Computed values

## PbSiAs2 [R3m]
PBEsol+D3(BJ) results
DOS at EF: 0.192 states/eV per atom

## cubic perovskite PbSnO3 [Pm-3m]
DFT (LDA) results
remark: doubtful
directionally averaged hole effective mass (harmonic mean): 1.413 m₀

## Hf6C5 [C2/m], +2.4% biaxial strain in the (001) plane
DFT-PBEsol results
theoretical electronic band gap: 0.00 eV

## Ga3Ge2 [R-3m], on the lattice of Sn3Ge2
r2SCAN+rVV10 results
remark: doubtful: a control may not isolate what it is meant to, or may not be quite as described
average DOS within approximately ±0.2 eV of the Fermi level: 0.340 states/eV per atom

## ZrNBr, two-dimensional crystal, on the lattice of ZrNCl
HSE06@PBE results
ionisation energy: 6.84 eV

## PdPt [Fd-3m]
DFT (LDA) results
energy relative to the ordered R-3m structure: 1.042 meV per atom

## Pb3HfSn2S9 [Cmmm]
DFT-r2SCAN results
ΔEf: -0.55 eV/atom

## Cr2PI [Pmn21], +2% uniaxial strain along [001]
SevenNet-l3i5 (machine-learned potential) results
remark: doubtful
strain energy Es: 3.020 meV per atom
uniaxial stress σ (positive in tension): 2.600 GPa

## Chevrel phase Mo6CaS8, +0.8% uniaxial strain along [0001]
DFT-PBEsol results
strain energy Es: 0.615 meV per atom
uniaxial stress σ (positive in tension): 1.441 GPa

## Si7C [Amm2], -3.6% biaxial strain in the (001) plane
DFT (LDA) results
average DOS within approximately ±0.2 eV of the Fermi level: 0.122 states/eV per atom

## Y3BiO4Se2 [Amm2], +1% biaxial strain in the (010) plane, other dimensions held
revPBE results
remark: doubtful: the k-points may have missed a band edge, or a crossing of bands
directionally averaged hole effective mass (harmonic mean): 0.725 m₀

## Sc2Fe2Sn [P4/mbm]
DFT-PBE results
ΔEf: -0.26 eV/atom

## Sn2SiGeO8 [Immm], +2% biaxial strain in the (001) plane
DFT-PBE results
directionally averaged hole effective mass (harmonic mean): 1.434 m₀
strain energy Es: 14.72 meV per atom
mean in-plane normal stress in the tension-positive convention: 10.95 GPa

## FePtPdNi [Pmmm], -3% biaxial strain in the (010) plane
SevenNet-l3i5 (machine-learned potential) results
strain energy Es: 15.65 meV per atom
mean in-plane normal stress in the tension-positive convention: -6.438 GPa

## InAlSb2 [R3m], at 1 GPa
HSE06@PBE results
theoretical smallest valence-to-conduction band gap at the same k-point: 0.934 eV

## Nb2ZrMoO8 [Pmm2]
PET-OMat-S (machine-learned potential) results
isotropic shear modulus μ (Hill approximation): 111.1 GPa
Young's modulus E in the Hill approximation: 276.9 GPa
Poisson's ratio (Voigt–Reuss–Hill average): 0.246
longitudinal acoustic velocity (polycrystalline average): 7.184 km/s
shear sound speed (polycrystalline): 4.167 km/s
Debye temperature from elastic wave velocities: 622.1 K